{"compound": "Si_Hf in the TiN(001)/m-HfO2(010)/TiN(001) stack with 7.5 excess O per nm²", "system": "in monoclinic HfO2, 3.4 Å from the outermost electrode layer at interface 1, site with 7 O nearest neighbours, areal density 9.4×10¹³ cm⁻²", "method": "r2SCAN", "remark": "one site in one model; the defect moves or rebonds away from this site; includes a wider rearrangement of the stack; not checked against measurements", "formation energy ΔE_form at μ_e = electrode Fermi energy (reference phases: Si and HCP Hf) [eV]": 3.61}
{"compound": "V_O defect in a TiN(111)–orthorhombic Hf0.5Zr0.5O2–TiN(111) capacitor with 5.6×10¹⁴ cm⁻² of excess oxygen", "system": "site bound to 2 Hf and 1 Zr in the o-Hf0.5Zr0.5O2 layer, 6.2 Å away from the electrode's terminating plane at interface 2, defect density 6.3 × 10¹³ cm⁻²", "method": "LAK", "remark": "one site in one model; not checked against measurements", "formation energy with the electron reservoir at the electrode Fermi level and O2 molecules as the atomic reservoir [eV]": 6.53, "energy cost of moving oxygen from this site to an interstitial site deep in the electrode (negative when favourable) [eV]": 8.00, "E_scav(O), this site → pre-existing V_N in the electrode (negative = exothermic) [eV]": 1.69, "segregation energy of this site's O to the nearer interface (negative = segregation favored) [eV]": 2.80}